Simulation summary

1. an interstitial O2 molecule in amorphous In-Ga-Zn oxide (In:Ga:Zn = 2:1:1), at a site beside a void where it rests at charge 0 as a triplet O2 molecule, with O bonded to no metal, and O bonded to no metal: r²SCAN (remark: a learned potential made the glass; not checked against measurements, and a related check on crystals missed; one site in one model; in a larger cell the conduction band may take its electrons) charge-state transition level (0/2−) under the CBM -0.11 eV, charge-state transition level (−/2−) under the CBM -0.38 eV
2. α-cristobalite SiO2(101) surface with 4.9 single silanol groups per nm², C atom (bonded to H, 2 C and Mg; one of 8 alike) of intact adsorbed Mg(EtCp)2, coverage 0.61 per nm²: PBEsol ΔSCF on r2SCAN+rVV10 geometries (remark: not checked against measurements) core-level C 1s binding-energy shift (relative to C bonded to H, 2 C and Mg in gaseous Mg(EtCp)2, 1.42, 1.42 and 2.32 Å from its heavy neighbours) -0.96 eV